Computed values

monoclinic MgCd₃HgO₅ (Cm) | MACE-MPA-0 (machine-learned potential) | formation energy: -1.27 eV atom⁻¹
Pb2Bi2S5 (P-3m1), sheet, 1 layer | LDA (remark: doubtful: it includes the strain energy of another functional's geometry) | formation energy: -0.49 eV atom⁻¹
triclinic Cd₂SnGePSb₃ (P1) | PET-OMAD-S (machine-learned potential) | formation energy: 0.02 eV atom⁻¹
tetragonal IrGaO₄ (I4₁md) | HSE06 | formation energy: -1.13 eV atom⁻¹
Au5Cu2Ni2 (Imm2) | PBEsol | formation energy: 0.02 eV atom⁻¹
monoclinic Ta₂Pt₃S₂Se₈ (C2/m), 2D sheet, 1L nanosheet | r²SCAN+D3(BJ)-ATM (remark: doubtful: it includes the strain energy of another functional's geometry) | formation energy: -0.55 eV atom⁻¹
orthorhombic WPt₅ (Cmmm) | r²SCAN+SOC (remark: doubtful: it includes the strain energy of another functional's geometry) | formation energy: -0.18 eV atom⁻¹
B2 VRu (Pm-3m) | r²SCAN+SOC | formation energy: -0.28 eV atom⁻¹